Calculated properties

At the B2GP-PLYP-D3(BJ)//ωB97X-D3(BJ) level, the gas-phase dissociative electron attachment e⁻ + SbMe2(NCO) → SbMe(NCO) + CH3⁻ (remark: not checked against measurements) shows a thermodynamic threshold energy at 0 K of 2.52 eV. According to CCSD(T)//ωB97X-D3(BJ), the gas-phase dissociative ionization e⁻ + CrO2HEt → Cr(O)HEt + O⁺ + 2 e⁻ (remark: not checked against measurements; some of this molecule's thresholds have a large triples correction) has a thermodynamic threshold energy at 0 K of 19.29 eV. According to B2GP-PLYP-D3(BJ)//ωB97X-D3(BJ), the gas-phase dissociative electron attachment e⁻ + RhCp(PMe3) → Rh(PMe3) + Cp⁻ (remark: not checked against measurements; a ground state's spin is unsure) has a thermodynamic threshold energy at 0 K of 1.11 eV. At the ωB97M-V//ωB97X-D3(BJ) level, the gas-phase DEA channel Ir(SiH<sub>3</sub>)(CO)<sub>2</sub> + e⁻ → Ir(CO)<sub>2</sub>⁻ + SiH<sub>3</sub> (remark: not checked against measurements) shows a thermodynamic threshold energy at 0 K of 1.08 eV. According to B2GP-PLYP-D3(BJ)//ωB97X-D3(BJ), the gas-phase dissociative electron attachment e⁻ + Rh(OMe) → Rh + OCH3⁻ (remark: not checked against measurements; a ground state's spin is unsure; an atom's spin-orbit lowering may be too small) has a thermodynamic threshold energy at 0 K of 0.98 eV. At the CCSD(T)//ωB97X-D3(BJ) level, the gas-phase dissociative electron attachment e⁻ + MoMe(CO) → MoMe⁻ + CO (remark: not checked against measurements) shows a thermodynamic threshold energy at 0 K of 0.29 eV. According to B2GP-PLYP-D3(BJ)//ωB97X-D3(BJ), the process TaO(NH<sub>2</sub>)(g) + e⁻ → Ta(NH<sub>2</sub>)(g) + O⁺(g) + 2e⁻ (remark: not checked against measurements; spin-contaminated) has a thermodynamic threshold energy at 0 K of 21.79 eV. At the CCSD(T)//ωB97X-D3(BJ) level, the gas-phase dissociative electron attachment e⁻ + acnac → CH3C(O)CHC(CH3)N + CH3⁻ (parent molecule: the neutral radical of the 4-methylamino-3-penten-2-onato ligand) (remark: not checked against measurements) shows a thermodynamic threshold energy at 0 K of 2.99 eV. At the r2SCAN-D4//ωB97X-D3(BJ) level, the gas-phase dissociative electron attachment e⁻ + Sn(nBu)Cl3 → SnCl3⁻ + nBu (remark: not checked against measurements) shows a thermodynamic threshold energy at 0 K of -1.44 eV. At the PBE0-D3(BJ)//ωB97X-D3(BJ) level, the gas-phase dissociative ionization e⁻ + MoO2Cl2(py) → MoO2Cl2 + pyridine⁺ + 2 e⁻ (py: pyridine) (remark: not checked against measurements) shows a thermodynamic threshold energy at 0 K of 9.73 eV. According to B2GP-PLYP-D3(BJ)//ωB97X-D3(BJ), the gas-phase ion-pair formation e⁻ + HfF2(NMe2) → HfF(NMe2)⁺ + F⁻ + e⁻ (remark: not checked against measurements) has a thermodynamic threshold energy at 0 K of 9.84 eV. According to r2SCAN-D4//ωB97X-D3(BJ), the gas-phase ion-pair formation e⁻ + Al(CH2Ph)Cl2 → Al(CH2Ph)Cl⁺ (rearranged) + Cl⁻ + e⁻ (remark: not checked against measurements) has a thermodynamic threshold energy at 0 K of 7.86 eV. According to PBE0-D3(BJ)//ωB97X-D3(BJ), the gas-phase dissociative electron attachment e⁻ + SnH2(iPr) → SnH(iPr) + H⁻ (remark: not checked against measurements) has a thermodynamic threshold energy at 0 K of 1.44 eV. At the CCSD(T)//ωB97X-D3(BJ) level, the gas-phase dissociative electron attachment e⁻ + InMe(vinyl) → InMe⁻ + C2H3 (remark: not checked against measurements) shows a thermodynamic threshold energy at 0 K of 1.24 eV. According to ωB97M-V//ωB97X-D3(BJ), the gas-phase dissociative electron attachment e⁻ + GeCl3(NEtMe) → GeCl2(NEtMe) + Cl⁻ (remark: not checked against measurements) has a thermodynamic threshold energy at 0 K of 0.21 eV. At the r2SCAN-D4//ωB97X-D3(BJ) level, the process GaBr<sub>2</sub>I(g) + e⁻ → GaBrI(g) + Br⁺(g) + 2e⁻ (remark: not checked against measurements) shows a thermodynamic threshold energy at 0 K of 15.24 eV.